First-principles data

melt-quenched amorphous InGaZnO4 (quench rate 270 K/ps), Zn atom (bonded to 4 O and 1 H; to 6 O without the defect; 1.80 Å from the defect) at interstitial H (charge -1; as H on metal; nearest metals Ga at 1.8 Å, Zn at 1.8 Å, Zn at 2.0 Å, Ga at 2.7 Å and In at 3.5 Å)
functional: LAK on r²SCAN geometries
remark: such values missed their lab check; a learned potential made the glass; usually not the lowest form at this charge
⁶⁷Zn C_Q: 21.0 MHz

gaseous TeMe(CF3)⁻, doublet, anion of: methyl(trifluoromethyl)tellurium
functional: ωB97X-D3(BJ)
Te Hirshfeld charge: -0.34 e
sum of Hirshfeld atomic charges over the CH3 ligand: -0.17 e
Hirshfeld (stockholder) charge of the trifluoromethyl moiety: -0.49 e
Hirshfeld spin population ρ_spin(Te): 0.60
Hirshfeld spin population ρ_s(CH₃): 0.04
Hirshfeld spin population on the CF3 ligand: 0.36

MFM capacitor of tetragonal (P4mm) BaTiO3 (001) with its Ir-terminated IrAl(001) top and bottom electrodes shorted, 17 cation planes thick, ending in BaO, CsCl-type IrAl strained to fit the film, abrupt single-domain model, planes counted from the interface that the polarization points away from
functional: r²SCAN+rVV10
remark: not checked against measurements; the electrode is strained by up to 6.2%
out-of-plane polar cation–anion displacement δ_z in cation plane 13: 0.17 Å
out-of-plane polar cation–anion displacement δ_z in cation plane 14: 0.17 Å
out-of-plane polar cation–anion displacement δ_z in cation plane 15: 0.18 Å
out-of-plane polar cation–anion displacement δ_z in cation plane 16: 0.16 Å
out-of-plane polar cation–anion displacement δ_z in cation plane 17: 0.20 Å

hexagonal scandium copper germanide ScCuGe (P-62m, no. 189), r2SCAN structure
functional: r²SCAN with spin–orbit coupling + Boltzmann transport with a constant relaxation time
remark: the same calculation in r2SCAN missed its lab check on Hall coefficients for a constant mean free path; the mean Hall coefficient's sign depends on the scattering that is assumed; so anisotropic that a polycrystal's value can lie far from the mean
normal Hall coefficient at 295 K (low field along a, negative for n-type conduction): -11.8 ×10⁻¹⁰ m³/C
ordinary part of the weak-field Hall coefficient at 295 K for H//c (R_H < 0 if electron-like): 47.9 ×10⁻¹⁰ m³/C
directionally averaged low-field Hall coefficient R_0 at T = 295 K: 8.12 ×10⁻¹⁰ m³/C